DFT results

DFT-r2SCAN predicts that LiSbS₂ in Fdd2 has a computed band gap of 0.8 eV.

DFT-r2SCAN predicts that HfTiO4 in I-4m2 has a total magnetic moment per atom of 0.0 μB/atom.

DFT-r2SCAN predicts that Mg₂Ni₃Be in R-3m has a total magnetic moment per atom of 0.0 μB/atom.

r2SCAN+rVV10 predicts that LaBi₃S₆ in Pmn2₁ has a lowest optical phonon frequency at Γ of 15 cm-1, a highest Γ-point phonon frequency including LO–TO splitting of 309 cm-1 and an average frequency ω_avg of the polar lattice vibrations of 34 cm-1.

r2SCAN+rVV10 gives Cu₅Te₃Se₂ in Pmmn a total magnetic moment per atom of 0.0 μB/atom.

DFT-r2SCAN gives Sr₃Au₂O₆ in Amm2 an enthalpy of formation of -1.8 eV per atom.

r2SCAN+rVV10 gives Li₂PdBr₆ in P-31m a volume of 25 Å³ per atom.

DFT-HSE06 predicts that Ca₆Ge₂Se₃S₅ in Cm has a computed min. direct gap of 1.54 eV, a density of 3.36 g/cc and an E_hull (compound itself excluded from the hull) of 33 meV atom⁻¹.

DFT-r2SCAN predicts that CaCuH₂ in P4/mmm has a total magnetic moment per atom of 0.0 μB/atom.

r2SCAN+rVV10 predicts that Na₂InAlTe₄ in I-42m has an enthalpy of formation of -0.8 eV per atom.

DFT-r2SCAN gives RbBH4 in P42/nmc a volume of 14 Å³ per atom.

DFT-r2SCAN gives RbScSe₂ in R-3m a volume of 28 Å³ per atom.